First-principles data

[LAK on r2SCAN geometries] F-43m InSb containing 4.5×10²⁰ cm⁻³ of Se_Sb defects (3.12% of Sb sites), periodic array of neutral dopants, at the undoped r2SCAN+rVV10 lattice, no spin-orbit coupling (remark: the same calculation in HSE06 missed its lab check; the sampled k-points may miss some valleys): optical gap widening in a charged cell of the undoped host with as many extra electrons and a uniform positive background = 0.930 eV, electron optical effective mass (undoped host, same electron concentration, jellium background) = 0.185 m₀, bare plasma frequency ωp of the dopant-free host with equally many electrons in jellium = 1.83 eV
[DFT-r2SCAN] wurtzite CdS (P6₃mc) in which 2.78% of the S sites hold Br, a dopant density of 5.5×10²⁰ cm⁻³, periodic array of neutral dopants, at the undoped r2SCAN+rVV10 lattice, no spin-orbit coupling (remark: the same calculation in HSE06 missed its lab check): rigid-band blue shift of the absorption edge of the undoped host at the same electron density = 1.090 eV, m*e,opt of the undoped host in the RBA at matched carrier density = 0.375 m₀, unscreened plasma energy of the undoped host in the rigid-band approximation at the same electron concentration = 1.43 eV
[DFT-r2SCAN] Zn2SnO4 (P4122) with Ti at 3.1×10²¹ cm⁻³ on 12.5% of Zn sites, periodic array of neutral dopants, site beside 6 O, at the undoped r2SCAN lattice, no spin-orbit coupling (remark: the same calculation in HSE06 missed its lab check): rigid-band blue shift of the absorption edge of the undoped host at the same electron density = 1.912 eV, m*e,opt of the undoped host in the RBA at matched carrier density = 0.591 m₀, unscreened plasma energy of the undoped host in the rigid-band approximation at the same electron concentration = 2.68 eV
[LAK on r2SCAN geometries] Ge (Fd-3m) with Mg on 1.56% of the Ge sites (6.8×10²⁰ cm⁻³), periodic array of neutral dopants, at the undoped r2SCAN lattice, no spin-orbit coupling, conduction band edge taken at L (remark: the same calculation in HSE06 missed its lab check): Burstein–Moss shift of the undoped host at the same hole concentration in the rigid-band approximation = 0.877 eV, optical effective mass m*_opt (undoped host, rigid bands, same hole concentration) = 0.327 m₀, ħω_p (unscreened, undoped host in the RBA, equal hole density) = 2.40 eV
[DFT-r2SCAN] F-43m GaSb containing 2.7×10²⁰ cm⁻³ of Be_Ga defects (1.56% of Ga sites), periodic array of neutral dopants, at the undoped r2SCAN+rVV10 lattice, no spin-orbit coupling (remark: the same calculation in HSE06 missed its lab check): increase in the optical gap ΔEg,opt = 0.319 eV, hole optical mass = 0.306 m₀, Drude plasma frequency = 1.11 eV
[TASK on r2SCAN geometries] 1.56 at.% Cd-substituted Ge (Fd-3m, impurity density 6.8×10²⁰ cm⁻³), periodic array of neutral dopants, at the undoped r2SCAN lattice, no spin-orbit coupling, conduction band edge taken at L (remark: the same calculation in HSE06 missed its lab check): increase in the optical gap ΔEg,opt (undoped host, equal hole density in jellium) = 0.967 eV, m*h,opt of the undoped host at matched carrier density with jellium compensation = 0.299 m₀, unscreened Drude plasma frequency of the pure host with equivalent jellium-compensated hole doping = 2.51 eV
[TASK on r2SCAN geometries] ZnSe:As (F-43m, [As] = 1.4×10²¹ cm⁻³, 6.25% of the Se sublattice), periodic array of neutral dopants, at the undoped r2SCAN lattice, no spin-orbit coupling (remark: the same calculation in HSE06 missed its lab check): increase in the optical gap ΔEg,opt = 0.183 eV
[TASK on r2SCAN geometries] heavily beryllium-doped germanium (Fd-3m, 3.12% of sites substituted, 1.4×10²¹ cm⁻³), periodic array of neutral dopants, at the undoped r2SCAN lattice, no spin-orbit coupling, conduction band edge taken at L (remark: the same calculation in HSE06 missed its lab check): increase in the optical gap ΔEg,opt = 1.438 eV, hole optical mass = 0.343 m₀, Drude plasma frequency = 3.31 eV
[LAK on r2SCAN geometries] fluorine-doped rutile GeO2 (P42/mnm), 2.08% O-site substitution, 1.5×10²¹ cm⁻³, periodic array of neutral dopants, at the undoped r2SCAN lattice, no spin-orbit coupling (remark: the same calculation in HSE06 missed its lab check): rigid-band blue shift of the absorption edge of the undoped host at the same electron density = 1.502 eV, m*e,opt of the undoped host in the RBA at matched carrier density = 0.490 m₀, unscreened plasma energy of the undoped host in the rigid-band approximation at the same electron concentration = 2.05 eV
[LAK on r2SCAN geometries] 0.781 at.% Zn-substituted Ge (Fd-3m, impurity density 3.4×10²⁰ cm⁻³), periodic array of neutral dopants, at the undoped r2SCAN lattice, no spin-orbit coupling, conduction band edge taken at L (remark: the same calculation in HSE06 missed its lab check): increase in the optical gap ΔEg,opt = 0.440 eV
[LAK on r2SCAN geometries] CdTe (F-43m) with As on 3.12% of the Te sites (4.5×10²⁰ cm⁻³), periodic array of neutral dopants, at the undoped r2SCAN+rVV10 lattice, no spin-orbit coupling (remark: the same calculation in HSE06 missed its lab check): increase in the optical gap ΔEg,opt = 0.178 eV, hole optical mass = 0.632 m₀, Drude plasma frequency = 0.993 eV